Computed values

| Crystal | Space group | Case | Functional | Remark | Formation enthalpy [eV/atom] | lab value |
|---|---|---|---|---|---|---|
| CuNCO | Cm, No. 8 | - | LDA | doubtful: it includes the strain energy of another functional's geometry | -0.37 | - |
| BaBi2HfO6 | R3 | - | MACE-MPA-0+D3(BJ) (machine-learned potential) | - | -2.41 | - |
| HgZnSSe | R3m, No. 160 | - | PET-OMAD-S (machine-learned potential) | - | -0.43 | - |
| ScTlS₂O₈ | P3̄m1, No. 164 | - | HSE06 | - | -2.04 | - |
| TaW₃ | Immm, No. 71 | - | WC | doubtful: it includes the strain energy of another functional's geometry | -0.09 | - |
| Ni₆Ga₂Zn | C2/m, No. 12 | - | PET-OMat-S (machine-learned potential) | - | -0.21 | - |
| Nb₂CrMn₃Ni₆ | C2/m, No. 12 | - | PET-OMat-S (machine-learned potential) | - | -0.12 | - |
| ordered MoSe₁.₅Te₀.₅ | P1̄, No. 2 | P-1 order with 46% unlike pairs | optB88-vdW | doubtful: it includes the strain energy of another functional's geometry | -0.48 | - |
| Ni5Au2Sb | I4/mmm | - | OFR2 | doubtful: it includes the strain energy of another functional's geometry | -0.02 | - |
| Fe₂CoMn₃ | P2/m, No. 10 | - | optPBE-vdW | not the ground state; doubtful | 0.04 | - |
| Au₈Ge | I4/mmm, No. 139 | - | r²SCAN | - | 0.07 | - |
| AgAu₂InSb₂ | P4̄m2, No. 115 | - | TM | - | 0.00 | - |
| 1T-titanium disulfide | - | - | rev-vdW-DF2 | - | -1.47 | formation enthalpy -407.1 kJ/mol (hexagonal, 298 K) |
| Mg₂PbHg₉S₆Te₆ | Cm, No. 8 | - | PET-OMAD-S (machine-learned potential) | - | -0.25 | - |
| Hf₈V₃CrIr₄ | Pm3̄m, No. 221 | - | GGA-PBEsol | - | -0.49 | - |
| Sc₂MnCuSn₄ | Amm2, No. 38 | - | LDA | doubtful: it includes the strain energy of another functional's geometry | -0.27 | - |
| TaNb₂Cr₂N₅ | Imm2, No. 44 | - | MACE-MPA-0 (machine-learned potential) | - | -0.73 | - |
| TaCoNi₂Si₅ | Imm2, No. 44 | - | r²SCAN | - | -0.38 | - |
| Pd₃Al₇ | Im3̄m, No. 229 | - | TM | - | -0.45 | - |
| CuAlF6 | P-3 | - | optPBE-vdW | doubtful: it includes the strain energy of another functional's geometry | -2.59 | - |
| Ba₃SrAu₂O | P1, No. 1 | - | MACE-MPA-0 (machine-learned potential) | - | -1.15 | - |
| CdBe₇S₅Se₃ | P3m1, No. 156 | - | r²SCAN | - | -1.00 | - |
| MnFe₂SiGe | Pm, No. 6 | - | HSE06 | doubtful: it includes the strain energy of another functional's geometry | 0.01 | - |
| B3NAs2 | P3m1 | - | GGA-PBEsol | - | 0.13 | - |
| URh2Ge2 | I4/mmm | - | SevenNet-0 (machine-learned potential) | - | -0.56 | - |
| MnAu₇ | I4/mmm, No. 139 | - | GGA-PBEsol | - | 0.01 | - |
| Na₂MgH₄ | I4/mmm, No. 139 | - | PET-OMat-S (machine-learned potential) | - | -0.21 | - |
| ZrTaC2 | P-3m1 | - | LDA | - | -0.80 | - |
| ordered Hf₀.₅Ti₂.₅Ge₂ | P4/m, No. 83 | - | LDA | doubtful: it includes the strain energy of another functional's geometry | -0.72 | - |
| Nb4Co3Ni | Amm2 | - | r²SCAN | - | -0.03 | - |
| Zr3IrCo2 | P-3m1 | - | r²SCAN | not the ground state; doubtful: it includes the strain energy of another functional's geometry | -0.57 | - |
| IrSbP | P21/c | - | GGA-PBEsol | - | -0.61 | - |